Simulation summary

compound & case & theory & remark & result \\
\hline
amorphous SiO2 with 4.1 OH per nm² & C atom (in a molecule with no bond to the surface; bonded to H, N and C; one of 2 alike) of intact adsorbed pyrrole, coverage 0.69 per nm² & r²SCAN on r²SCAN+rVV10 geometries & one small patch, and a learned potential made the glass; the surface is metastable, as it has a lower form & Bader effective charge of carbon in the ground state 0.27 e; C Bader charge (core-hole state, incl. hole charge) -0.76 e; screening electrons gained by the adsorbate with the core hole (Bader count, which overstates charge transfer) 0.07 \\
(2×2) phase of fcc-site O on Ir(111) at 1/4 ML coverage & C atom (bonded to 3 H and N; C-N 1.40 Å; one of 2 alike) of intact adsorbed SiMe2(NMe2)2, at a coverage of 0.98/nm² & r²SCAN on r²SCAN+rVV10 geometries & - & Bader effective charge of carbon in the ground state 0.43 e; C Bader charge (core-hole state, incl. hole charge) -0.71 e; screening electrons gained by the adsorbate with the core hole (Bader count, which overstates charge transfer) 0.57 \\
hydroxylated monoclinic HfO2(-111), with 2.3 terminal OH and 2.3 bridging OH per nm² & C atom (in C10H24MoN3; bonded to 3 H and C; 3.7 Å above the adsorbate-free surface's top heavy atom; one of 3 alike) of the adsorbed product of the step O-H* + Mo(NtBu)2(NMe2)2 → O-Mo(NtBu)2(NMe2)* + HNMe2, coverage 0.76 per nm² & r²SCAN on r²SCAN+rVV10 geometries & the product may have lower forms & Bader effective charge of carbon in the ground state 0.01 e; C Bader charge (core-hole state, incl. hole charge) -1.06 e; screening electrons gained by the adsorbate with the core hole (Bader count, which overstates charge transfer) 0.17; spread of initial-state C 1s binding-energy shifts over like sites (maximum minus minimum) 0.10 eV \\
O-precovered Ru(0001) (0.25 ML, hcp sites, 2×2) & C atom (bonded to 3 H and C) of intact adsorbed EtSH, at a coverage of 0.99/nm² & r²SCAN on r²SCAN+rVV10 geometries & - & Bader effective charge of carbon in the ground state -0.02 e; C Bader charge (core-hole state, incl. hole charge) -1.11 e; screening electrons gained by the adsorbate with the core hole (Bader count, which overstates charge transfer) 0.37 \\
a-Al₂O₃ functionalized with OH at 7.2 groups/nm² & C atom (bonded to H and 2 N) of intact adsorbed imidazole, at a coverage of 0.90/nm² & r²SCAN on r²SCAN+rVV10 geometries & one small patch, and a learned potential made the glass; the surface is metastable, as it has a lower form & Bader effective charge of carbon in the ground state 1.04 e; C Bader charge (core-hole state, incl. hole charge) -0.16 e; screening electrons gained by the adsorbate with the core hole (Bader count, which overstates charge transfer) 0.13 \\
adsorbate-free Pt(111) & C atom (in C3H9Si; bonded to 3 H and Si; one of 3 alike) of the adsorbed product of the step SiMe3(NMe2) → SiMe3* + NMe2*, at a coverage of 0.94/nm² & r²SCAN on r²SCAN+rVV10 geometries & the program warned about the relaxation's electronic state; the product may have lower forms & Bader effective charge of carbon in the ground state -0.75 e; C Bader charge (core-hole state, incl. hole charge) -1.41 e; screening electrons gained by the adsorbate with the core hole (Bader count, which overstates charge transfer) 0.46 \\
adsorbate-free Mo(110) & C atom (in CH3S; bonded to 3 H and S) of reacted MeSH (split into CH3S (on Mo) and H (on Mo)), at a coverage of 0.89/nm² & r²SCAN on r²SCAN+rVV10 geometries & other products may be lower & Bader effective charge of carbon in the ground state -0.12 e; C Bader charge (core-hole state, incl. hole charge) -1.09 e; screening electrons gained by the adsorbate with the core hole (Bader count, which overstates charge transfer) 0.72 \\
clean NiSi(010) slab (Miller indices referred to the Pnma cell with b shortest) & C atom (bonded to H and 2 C, and to Si of the surface; one of 3 alike) of intact adsorbed aniline, at a coverage of 0.89/nm² & r²SCAN on r²SCAN+rVV10 geometries & the thin slab distorts; the surface is metastable, as it has a lower form & Bader effective charge of carbon in the ground state -0.44 e; C Bader charge (core-hole state, incl. hole charge) -1.34 e; screening electrons gained by the adsorbate with the core hole (Bader count, which overstates charge transfer) 0.65; spread of initial-state C 1s binding-energy shifts over like sites (maximum minus minimum) 0.15 eV \\